Calculated properties

We ran VASP (PBE) on Au on Pd(100) (substrate temperature 290 K, deposition rate 0.001 ML/s) and found that its downward interlayer diffusion barrier is 0.497 eV, its log10 island density (cm^-2) is 12.50, its proportion of seed left uncovered after 1 monolayers is 1.61 % and its atoms incorporated in the seed via site exchange is 0.0 %.